Compound & Symmetry & Case & measured & Functional & Remark & Result \\
\hline
MgSbAs & Pna21 & - & - & DFT-LDA & - & hole effective mass mh* harmonically averaged over directions 0.450 m₀ \\
GaAuBi2 & R3m & at 1.5 GPa & - & r2SCAN meta-GGA & - & volume change -3.109 % \\
Rb3Bi3Te2SSe3 & Cm & - & - & PET-OMat-S (machine-learned potential) & - & Voigt–Reuss–Hill shear modulus 14.81 GPa; VRH-averaged elastic modulus E 37.62 GPa; Poisson's ratio (Voigt–Reuss–Hill average) 0.270; vL (polycrystal) 2.897 km s⁻¹; transverse wave speed cT in a polycrystalline solid 1.627 km s⁻¹; Debye temperature ΘD from the average sound velocity 165.1 K \\
zirconium monogermanide & Cmcm & - & ZrGe (Pnma): resistivity = 61.8 μΩ cm (298 K) & r2SCAN meta-GGA & - & resistivity ρ at 300 K 26.6 μΩ cm \\
In2SnS & I-42d & +2.25% uniaxial strain along [110] & - & HSE06 hybrid DFT & - & E_strain 2.979 meV per atom; uniaxial normal stress (compression negative) 1.314 GPa \\
HgMgZnS3 & Cm & - & - & DFT-LDA & doubtful: it includes the strain energy of another functional's geometry & HgZn2S3–HgMg2S3 mixing energy (R3m endmembers as reference) 9.000 meV per atom \\
NaAgCdSnO4 & I-4 & - & - & GW (G0W0@r²SCAN) & - & calculated lowest direct bandgap 1.637 eV \\
Ca2Zn2SiGe & P-6m2 & - & - & r2SCAN meta-GGA & - & V/N 21.3 Å³/atom \\
SrPdBr6 & R-3 & - & - & N12 & - & V/N 30.4 Å³/atom \\
BeAg2SnS4 & I-42m & - & - & DFT (PBEsol) & - & formation energy -0.42 eV per atom \\
In2BiSbSe4 & P2/m & - & - & r²SCAN+SOC & - & formation energy -0.35 eV per atom \\
HfVGe & P4/nmm & - & - & r2SCAN meta-GGA & - & resistivity ρ at 300 K 15.8 μΩ cm \\